Compound	System	Method	Remark	O 1s XPS peak position on a binding-energy scale zeroed at the adsorbate-free surface's vacuum level and calibrated with one measured line [eV]	XPS chemical shift of O 1s from the substrate component [eV]
α-quartz SiO2(0001) with 9.7 geminal silanols per nm²	surface O atom (bonded to H and Si, and to Hf of the adsorbate; donating an H bond to O; 0.2 Å above the adsorbate-free surface's top heavy atom) beside intact adsorbed HfI4, coverage 0.70 per nm²	PBEsol ΔSCF on r²SCAN+rVV10 geometries	its lab check passed, but had no case like this	538.69	0.71